the transition state of the gas-phase protolysis MoH(NH2)Cp2 + NH3 → Mo(NH2)2Cp2 + H2, singlet path; ωB97X-D3(BJ); Mo-H distance (breaking bond) 1.85 Å; Mo-H Mayer bond order (breaking bond) 0.44; H-N distance (breaking bond) 1.40 Å; H-N Mayer bond order (breaking bond) 0.33; Mo-N distance (forming bond) 2.10 Å; Mo-N Mayer bond order (forming bond) 0.65